Task: estimate the hybrid DFT (HSE06) result for Cu on a lattice site (Cu_Ge) in diamond-cubic Ge (space group Fd-3m, cubic) (at the measured lattice, charge -1, spin 1, about C3v symmetry, nucleus: Ge with 4 Ge at 2.44 to 2.45 Å, 3.96 Å from the atom with the most spin, mean of 3 alike) (remark: the ground state is unsure; probably depends on the cell's size; sensitive to the k-mesh; the isotropic part lacks core polarization).
Answer: germanium-73 hyperfine tensor eigenvalue closest to zero -1.40 MHz, intermediate-magnitude principal value of the ⁷³Ge hyperfine tensor -1.48 MHz and ⁷³Ge A-tensor eigenvalue of largest magnitude -3.12 MHz